First-principles data

We ran rev-vdW-DF2 on cyclo-CH(SiH2)CHCHCHCH/CoSi2(110) (Co/Si termination) and found that its Bader net charge Q_ads is -1.06 e, its adsorbate-induced work function change, one adsorbate per 1.21 nm² is -0.57 eV and its highest adsorbate normal-mode frequency (harmonic approximation) is 3102 cm⁻¹.

We ran r²SCAN+rVV10 on SiMe3F adsorbed on bare Ru(0001) (molecularly adsorbed at 0.99 per nm²) (remark: at best metastable, as a reacted form is lower in r2SCAN+rVV10) and found that its sum of the net atomic Bader charges over the adsorbate is -0.05 e and its ΔΦ_ads is -1.05 eV.

We ran r²SCAN+rVV10 on H2O on the Si(100)-(2×1):H surface, one H on every dimer atom (molecularly adsorbed at 0.85 per nm²) and found that its sum of the net atomic Bader charges over the adsorbate is -0.02 e and its change in vacuum level on adsorption is -0.08 eV.

When BH3 on an amorphous SiO2 film surface with [OH] = 4.1 nm⁻² (molecularly adsorbed at 0.69 per nm²) is calculated with r²SCAN+rVV10 (remark: one small patch, and a learned potential made the glass; the surface is metastable, as it has a lower form; at best metastable, as a reacted form is lower in r2SCAN+rVV10), the sum of the net atomic Bader charges over the adsorbate is -0.03 e and the change in vacuum level on adsorption is 0.52 eV.

When Mo(cyclo[CCHCHCHCH])Cp adsorbed on Mo(110) is calculated with rev-vdW-DF2, the Bader net charge Q_ads is -0.96 e, the adsorbate-induced work function change, one adsorbate per 1.75 nm² is -0.65 eV and the highest adsorbate normal-mode frequency (harmonic approximation) is 3151 cm⁻¹.

We ran rev-vdW-DF2 on CHC adsorbed on Ir(111) precovered with 3.9 I per nm² (1.03 nm² cell) and found that its Bader net charge Q_ads is -0.48 e, its work-function difference between the surface with and without the adsorbate is 0.09 eV and its highest adsorbate normal-mode frequency (harmonic approximation) is 3129 cm⁻¹.

We ran rev-vdW-DF2 on NH2NH adsorbed on Rh(111) precovered with 4.0 NH per nm² (1.01 nm² cell) and found that its Bader net charge Q_ads is -0.19 e, its work-function difference between the surface with and without the adsorbate is -0.91 eV and its highest adsorbate normal-mode frequency (harmonic approximation) is 3366 cm⁻¹.

We ran r²SCAN+rVV10 on Si2Cl6 on TiN(111) capped by 1 ML O in the N lattice sites of the next layer (molecularly adsorbed at 1.08 per nm²) (remark: an idealized termination) and found that its sum of the net atomic Bader charges over the adsorbate is 0.02 e and its ΔΦ_ads is -0.04 eV.

When dicobalt hexacarbonyl tert-butylacetylene adsorbed on hydroxylated α-Al2O3(0001), with 15.3 bridging OH per nm² (coverage 0.73 per nm², intact) is calculated with r²SCAN+rVV10, the sum of the net atomic Bader charges over the adsorbate is -0.03 e and the change in vacuum level on adsorption is 0.29 eV.